[r2SCAN, of the electrons alone] thorium brannerite (ThTi₂O₆): birefringence = 0.104, refractive index = 2.249
[r2SCAN, of the electrons alone, at long wavelengths] ordered SrHf₀.₅Zr₀.₅O₃ in P2₁/c, no. 14: birefringence = 0.010